ScRe₂SiC (space group Cmcm, no. 63) by PET-OMat-S (machine-learned potential) (remark: without LO-TO splitting) -> highest Γ-point phonon frequency 929 cm⁻¹
H₂CdSnO₄ (space group Pm, no. 6) by MACE-MPA-0 (machine-learned potential) (remark: without LO-TO splitting) -> highest Γ-point phonon frequency 2466 cm⁻¹